DFT results

Fe$_{8}$Ge$_{3}$O$_{16}$ (#8) was studied in r2SCAN+U, where its highest magnetic moment on any atom equals 3.87 μB, its saturation magnetization equals 0.31 T and its energy by which FM order is favored over the best competing order equals -89 meV per magnetic atom.
LuMgCo4 (F-43m) was studied in DFT-r2SCAN, where its highest magnetic moment on any atom equals 1.74 μB, its saturation magnetization equals 0.79 T, its magnitude of the spin polarization at the Fermi level equals 64 % and its energy by which FM order is favored over the best competing order equals 76 meV per magnetic atom.
Within r2SCAN+U, Bi2CoFeO6 (Cm) is found to have a highest magnetic moment on any atom of 3.71 μB, a saturation magnetization of 0.00 T and an energy by which FM order is favored over the best competing order of -150 meV per magnetic atom.
GaMoF4 (I41md) was studied in r2SCAN+U, where its highest magnetic moment on any atom equals 1.67 μB, its saturation magnetization equals 0.00 T and its energy by which FM order is favored over the best competing order equals -25 meV per magnetic atom.